Calculated properties

With optB88-vdW, we obtain for Al5 As3 B1 N3 (P3m1, trigonal) an electronic DOS in a window of about ±0.4 eV centered on the Fermi energy of 0.098 states/eV per atom.
Calculations on Mg4 Zn3 (P6₃/m, hexagonal) with r²SCAN+D3(BJ)-ATM yield an electronic DOS in a window of about ±0.4 eV centered on the Fermi energy of 0.280 states/eV per atom.
With r²SCAN-L, we obtain for Ba1 Ge12 Pt4 (Im3̄, cubic) an electronic DOS in a window of about ±0.4 eV centered on the Fermi energy of 0.497 states/eV per atom.
With HSE06, we obtain for a neutral Sc-on-Au antisite in YScAuAg (F-43m) (32-atom cell) an electronic DOS in a window of about ±0.4 eV centered on the Fermi energy of 0.589 states/eV per atom.